cubic BN (F-43m) with C on 6.25% of the N sites (5.3×10²¹ cm⁻³), periodic array of neutral dopants, at the undoped r2SCAN lattice, no spin-orbit coupling | LAK on r2SCAN geometries (remark: not checked against measurements) | dopant-induced energy shift of the lowest-lying state split from the valence-band edge: -1.260 eV | spectral weight (SW) of the lowest of the levels split from the top of the valence band: 14 % | dopant-induced energy shift of the second-lowest-lying state split from the valence-band edge: 0.572 eV | share of the valence-band-edge spectral weight in the second-lowest split level: 85 %
hydroxylated anatase TiO2(001) with 4.7 terminal OH/nm², reaction O-H* + O-Ti(OH)3* → (O)2Ti(OH)2* + H2O (condensation; following O-H* + TiCl4 → O-TiCl3* + HCl and then O-TiCl3* + H2O → O-TiCl2(OH)* + HCl and then O-TiCl2(OH)* + H2O → O-TiCl(OH)2* + HCl and then O-TiCl(OH)2* + H2O → O-Ti(OH)3* + HCl; the grafted Ti is bonded to two O of the surface), surface cell area 1.28 nm² | ωB97M-V//r2SCAN+rVV10 (remark: not checked against measurements) | reaction energy with products at infinite separation: 1.98 eV | reaction energy to separated products at the most favourable site found: 0.62 eV | ΔE_rxn (adsorbed products, before desorption): 0.37 eV | desorption energy of the gaseous product: 1.61 eV
ZrSiO4 with an amorphous structure, one Ar atom, lowest-energy site in one cell, centered 2.78 Å from the nearest atom of the pristine glass, shortest contact Ar–O 2.94 Å | PBE0-D3(BJ) on r2SCAN+rVV10 geometries (remark: not checked against measurements; a learned potential made the glass) | solution energy E_sol (gas-phase reference, negative = bound): -0.03 eV
the reaction SiH3Cl* → SiH3* + Cl* on Si-terminated NbSi2(10-12) precovered with 7.8 CH3 per nm², 1.53 nm² cell | harmonic transition-state theory on RPBE//rev-vdW-DF2 (remark: the surface itself rearranges; the layer rearranges into a higher form than its reference, and a lower one may exist; the barrier may be too high, as the path starts above the reactants' lowest state; may include a further rebuilding of the surface; the barrier may be too low, as DFT didn't follow the whole path; the reactant is unbound in this method, so this means little) | log10 of the rate constant of the forward reaction in s⁻¹ at 200 °C: 2.1 | log10 of the rate constant of the forward reaction in s⁻¹ at 300 °C: 4.0 | log10 of the rate constant of the forward reaction in s⁻¹ at 400 °C: 5.3
zinc-blende SiGe, substitutional Ag impurity at the Si site (AgSi), atomically ordered alloy, net magnetization 1 μB/cell (q = 0), 2 μB/cell (q = -1) | HSE06 (remark: the spin is unsure) | ΔQ in the one-dimensional configuration coordinate diagram (0/-1): 1.95 amu^½ Å | ΔR_max between charge states 0 and -1: 0.09 Å
amorphous In-Ga-O with In:Ga = 3:1, In atom (neighbours O at 2.16, 2.17, 2.20, 2.27, 2.33 and 2.33 Å; nearest metal In at 3.31 Å; 2.8 Å from the defect) at interstitial H (charge +1; as a hydroxyl; nearest metals In at 2.7 Å, In at 2.7 Å, In at 2.8 Å, Ga at 3.1 Å and In at 3.5 Å) | r2SCAN ΔSCF (remark: not checked against measurements; a learned potential made the glass; without the cell's charged background, about 0.2 eV higher per unit of positive charge) | In 3d binding energy relative to the average for indium in the defect-free film: 0.61 eV
h-BN (P63/mmc, hexagonal), N-on-B antisite defect (NB), at the measured lattice, charge -1, spin 1/2, about Cs symmetry, nucleus: N with 2 B at 1.38 Å, 2.19 Å from the atom with the most spin | r2SCAN on HSE06 geometries (remark: a lower, rearranged state exists; the sign means little, as η is near 1) | ¹⁴N nuclear quadrupole coupling constant: -1.97 MHz
aqueous oxidation of the Si-Si bond of SiH3-SiH3 (a cluster model of silicon) by H2O2 with H3O⁺, 1 mol dm⁻³ preassociated etchant, 3 further water molecules treated explicitly, oxidation in one elementary step | PBE0-D3(BJ)/SMD//B3LYP-D4 (remark: this method missed its lab check; another saddle is lower in this method) | log10 of the per-bond transition state theory rate in s⁻¹ at 25 °C with 1 M preformed etchant complex: -8.7